amorphous In-Ga-Zn-O (In:Ga:Zn = 1:2:1), Zn atom (neighbours O at 1.92, 1.93 and 1.94 Å; H at 1.76 Å; nearest metal Zn at 3.12 Å; 1.76 Å from the defect) at an O vacancy holding two H (charge +2; as one H on metal and a hydroxyl; the missing O was bonded to 2 In, 1 Ga and 1 Zn; nearest metals Zn at 2.0 Å, In at 2.2 Å, In at 2.3 Å, Ga at 2.5 Å and In at 3.4 Å) / HSE06 ΔSCF on r2SCAN geometries (remark: not checked against measurements; a learned potential made the glass; without the cell's charged background, about 0.2 eV higher per unit of positive charge) / Zn 2p binding energy relative to the average for zinc in the defect-free film: 0.18 eV
reaction of Ta(CH3)Cl2I2 with HI to form TaCl2I3 and CH4 in the gas phase / ωB97M-V//ωB97X-D3(BJ) (remark: this method missed its lab check on transition metals' reaction enthalpies) / enthalpy of reaction at 298 K: -114.6 kJ mol⁻¹ / ΔG_rxn (100 °C, 1 bar): -102.0 kJ mol⁻¹ / ΔG_rxn (200 °C, 1 bar): -98.4 kJ mol⁻¹ / ΔG_rxn (300 °C, 1 bar): -94.5 kJ mol⁻¹ / ΔG_rxn (400 °C, 1 bar): -90.4 kJ mol⁻¹
Mo substituting for Al at the Σ3 (111)[1-10] symmetric tilt grain boundary in CsCl-type RuAl, 6.49 solute atoms per nm² / r2SCAN + Landauer transport (remark: this method missed its lab check on pure metals' clean boundaries; the solute hardly binds there; the solute's site lies off the boundary plane; may not be converged) / increase in resistance-area product over the clean boundary: 1.12 fΩ m² / specific resistance: 2.62 fΩ m² / ⟨R⟩, average electron reflection probability: 78.4 % / specific Landauer conductance (per unit area): 0.2993 ×10¹⁵ S/m²
Re (space group P63/mmc), free-standing 1 nm diameter [0001] nanowire, 24 atoms per repeat / RPBE on rescaled r2SCAN geometries (remark: not checked against measurements) / formation energy per atom relative to the parent bulk crystal at 0 K: 1.095 eV per atom / excess energy normalized by the nominal surface area at 0 K: 2.94 J m-2
monoclinic HfO2 (space group P21/c), Mg on Hf's site next to Nb on Hf's site, charge -2, spin 1/2, about C1 symmetry, nucleus: O with 3 Hf at 2.15 to 2.25 Å and 1 Nb at 2.18 Å, 2.18 Å from the atom with the most spin / HSE06 / Fermi contact hyperfine coupling a_iso of ¹⁷O: 1.78 MHz / anisotropic ¹⁷O hyperfine coupling constant b (A∥ = a + 2b): -3.85 MHz / ¹⁷O NQCC: -1.09 MHz / asymmetry parameter of the electric-field-gradient (EFG) tensor: 0.17 / atomic spin population (Voronoi partitioning): 0.035 electrons / integrated p spin density inside the atomic PAW sphere: 0.008 electrons
the reaction Ru(CH2CHCHCH2)(PhEt)* → Ru(CH2CHCCH2)(PhEt)* + H* on Ru(10-15) precovered with 5.9 CO per nm², 1.69 nm² cell, PhEt: ethylbenzene / rev-vdW-DF2 (remark: this method missed its lab check on clean surfaces' barriers; an adsorbed state may be short-lived) / activation energy from the adsorbed reactant: 0.68 eV
c-In2O3, defect pair of an O interstitial and a W dopant on an In site (O_i–W_In), charge +1, C1 symmetry, local vibrational mode: the highest of 5, mainly a stretch of W-O / RPBE at r2SCAN's lattice (remark: its lab check passed, but had no case like this) / harmonic vibrational frequency: 836 cm^-1
diffusion of the pair of substitutional S and a vacancy on Co sites along the Σ5 (310)[001] symmetric tilt grain boundary in fluorite CoSi2 / RPBE (remark: not checked against measurements; the defect's lowest form includes an antisite, and might come apart) / defect segregation energy with respect to bulk CoSi2 (negative = bound): -2.56 eV